{"formula": "GaN (gallium nitride)", "case": "iron–phosphorus complex (Fe_{Ga}–P_{N}), charge 0, spin 5/2, about C3v symmetry, nucleus: Ga with 4 N at 1.93 to 1.96 Å, 2.94 Å from the atom with the most spin, mean of 3 alike", "xc": "PBEsol on HSE06 geometries", "remark": "the isotropic part lacks core polarization", "isotropic hf interaction constant a of ⁶⁹Ga [MHz]": 9.32, "⁶⁹Ga anisotropic hyperfine parameter b (A∥ = a + 2b) [MHz]": 1.06}